## Sc$_{4}$Ni$_{5}$Zn (P4/mmm), neutral Zn vacancy (V$_{Zn}$), 40-atom simulation cell
r2SCAN+rVV10 results
average DOS within approximately ±0.4 eV of the Fermi level: 0.618 states/eV per atom

## Mg3Ir2PtIn3 (P-62m), neutral N interstitial, 27-atom cell
r2SCAN+SOC results
average DOS within approximately ±0.4 eV of the Fermi level: 0.403 states/eV per atom

## Mn4AlGe (Pmc21), Ga substituting for Al, 1 in 4
DFT-PBEsol results
remark: doubtful: it relaxed to a cell whose proportions differ from the given one's by over 8%
average DOS within approximately ±0.4 eV of the Fermi level: 0.916 states/eV per atom
degree of spin polarisation around E$_{F}$: 16.27 %
net spin magnetisation per cell: 28.89 Bohr magnetons
max. atomic spin moment m$_{s}$: 2.008 Bohr magnetons

## A15 Nb3Al (Pm-3n)
r2SCAN+SOC results
average DOS within approximately ±0.4 eV of the Fermi level: 1.187 states/eV per atom

## Ti$_{4}$CO$_{5}$ (P$\bar{1}$), Hf dopant on a Ti site (Hf$_{Ti}$) (next to 1 C and 5 O), sublattice concentration 1/12
DFT (r2SCAN) results
remark: doubtful: the cell may not be fully relaxed
average DOS within approximately ±0.4 eV of the Fermi level: 0.368 states/eV per atom

## SrMg$_{6}$Zn$_{4}$ (P$\bar{6}$m2)
r2SCAN+SOC results
average DOS within approximately ±0.4 eV of the Fermi level: 0.353 states/eV per atom

## MgLaCu$_{2}$Si$_{2}$ (C2/m)
SOGGA11 results
average DOS within approximately ±0.4 eV of the Fermi level: 0.368 states/eV per atom

## WRuNi$_{2}$ (I$\bar{4}$m2)
vdW-DF2 results
average DOS within approximately ±0.4 eV of the Fermi level: 0.953 states/eV per atom